Q: What does optPBE-vdW give for C5Nb2Ta2W [P3m1]?
A: The energy of formation is -0.25 eV/atom.

Q: What does HSE give for Al2LuSi2 [P-3m1] (+1.6% biaxial strain in the (0001) plane)?
A: The density of states within about 0.2 eV of the Fermi level is 0.242 states/eV per atom, the energy relative to the unstrained cell is 4.947 meV/atom and the mean in-plane stress, positive in tension is 2.402 GPa.

Task: estimate the r²SCAN result for CaGa3Al [I4mm] (at 8 GPa).
Answer: lattice constant a 4.179 Å, lattice constant c 10.41 Å, density 5.046 g/cm³, mean distance to the nearest neighbour 2.594 Å, shortest distance from Ga to its first shell of neighbours 2.389 Å and longest distance from Ga to its first shell of neighbours 2.524 Å

Task: estimate the GGA-PBEsol result for CNZr2 [I4_1/amd].
Answer: phonon-limited resistivity at 300 K 12.7 μΩ cm

Q: What does r²SCAN give for SrGeSb2O8 [C2/m]?
A: The volume is 14.3 Å³/atom.

Task: estimate the Stillinger-Weber (force field) result for CdHgSeTe [Pm] (+1.6% uniaxial strain along [001], other dimensions held).
Answer: energy relative to the unstrained cell 1.847 meV/atom and uniaxial stress, positive in tension 1.185 GPa

In experiments on unstrained Ge3PtSr (BaNiSn3 type, I4mm), the band gap is 0 eV (a metal, no gap).
Q: What does HSE give for Ge3PtSr [I4mm] (+3.6% uniaxial strain along [001], other dimensions held)?
A: The theoretical band gap is 0.00 eV.

Q: What does OFR2 give for B3CMo6 [Amm2] (-1.5% biaxial strain in the (001) plane)?
A: The theoretical band gap is 0.00 eV.

Task: estimate the LAK result for MgCd3STe3 [Pm] (remark: doubtful: it includes the strain energy of another functional's geometry).
Answer: energy of formation -0.76 eV/atom

Task: estimate the r²SCAN result for BaClPSr [R3m] (remark: doubtful).
Answer: hole mass (harmonic mean over directions) 1.046 m_e

Q: What does M05 give for In3Al2P4Sb [R3m]?
A: The theoretical smallest direct gap is 1.715 eV.

Task: estimate the DFT-LDA result for GaNaO2 [R-3m] (+3% biaxial strain in the (0001) plane).
Answer: lowest optical phonon at the zone centre (negative if imaginary) 170.0 cm⁻¹, mean electronic relative permittivity 3.671, long-wavelength refractive index (mean over directions) 1.916 and birefringence (extraordinary less ordinary index) -0.222

Q: What does TM give for Ir3Ga2Al [P4/mmm] (+1.5% biaxial strain in the (001) plane, other dimensions held)?
A: The energy relative to the unstrained cell is 10.71 meV/atom and the mean in-plane stress, positive in tension is 8.007 GPa.

Q: What does PET-OMat-S (machine-learned potential) give for BeLi2Si [F-43m] (remark: without LO-TO splitting)?
A: The top optical phonon is 467 cm-1.

Task: estimate the GGA-PBEsol result for Sr2Ca2Cd2P2BiSb [Cm].
Answer: energy of formation -0.87 eV/atom

Task: estimate the rVV10 result for S2Se4V3 [P-3m1].
Answer: energy of formation -0.75 eV/atom